crystal; space group; system; theory; result
Ga3P2Sb; No. 119; on the lattice of Ga3As2Sb; DFT-PBEsol; "modulus of rigidity (Hill average) 38.60 GPa; Hill Young's modulus E_H 90.47 GPa; elastic stiffness coefficient c11 102.6 GPa; elastic stiffness coefficient c12 9.17 GPa; elastic stiffness coefficient c13 26.46 GPa; elastic stiffness coefficient c33 84.33 GPa"
RbCOF3; P21/c; -; DFT-r2SCAN; "modulus of rigidity (Hill average) 6.15 GPa; Hill Young's modulus E_H 16.61 GPa; polycrystalline Poisson's ratio ν (Hill average) 0.352; aggregate compressional wave velocity V_P 2.969 km s⁻¹; transverse acoustic velocity v_T in polycrystalline form 1.420 km s⁻¹"
ScInYGaN4; No. 10; -; DFT-PBEsol; "modulus of rigidity (Hill average) 111.9 GPa; Hill Young's modulus E_H 276.3 GPa"
HfTi5N6; No. 187; -; PET-MAD-S 1.6 (machine-learned potential); "modulus of rigidity (Hill average) 188.0 GPa; Hill Young's modulus E_H 452.7 GPa; elastic stiffness coefficient c11 536.8 GPa; elastic stiffness coefficient c12 124.1 GPa; elastic stiffness coefficient c13 90.45 GPa; elastic stiffness coefficient c33 609.4 GPa"
PdAl; No. 166; on the lattice of AuAl; SevenNet-0 (machine-learned potential); "modulus of rigidity (Hill average) 17.58 GPa; Hill Young's modulus E_H 48.77 GPa; elastic stiffness coefficient c11 70.17 GPa; elastic stiffness coefficient c12 54.44 GPa; elastic stiffness coefficient c13 84.66 GPa; elastic stiffness coefficient c33 198.8 GPa"
Cd3Hg3SSe5; No. 156; -; PET-OMAD-S (machine-learned potential); "modulus of rigidity (Hill average) 13.79 GPa; Hill Young's modulus E_H 37.99 GPa; elastic stiffness coefficient c11 70.75 GPa; elastic stiffness coefficient c12 45.51 GPa; elastic stiffness coefficient c13 37.82 GPa; elastic stiffness coefficient c33 81.86 GPa"
TaTi3Si4; Pmmm; -; PET-OMAD-S (machine-learned potential); "modulus of rigidity (Hill average) 51.65 GPa; Hill Young's modulus E_H 138.2 GPa; polycrystalline Poisson's ratio ν (Hill average) 0.338; aggregate compressional wave velocity V_P 5.818 km s⁻¹; transverse acoustic velocity v_T in polycrystalline form 2.880 km s⁻¹; Θ_D (elastic) 394.1 K"
Sr3MgNb2O9 (strontium magnesium niobate); No. 164; -; SevenNet-l3i5 (machine-learned potential); "modulus of rigidity (Hill average) 64.68 GPa; Hill Young's modulus E_H 167.0 GPa; elastic stiffness coefficient c11 226.2 GPa; elastic stiffness coefficient c12 90.08 GPa; elastic stiffness coefficient c13 82.73 GPa; elastic stiffness coefficient c33 233.3 GPa"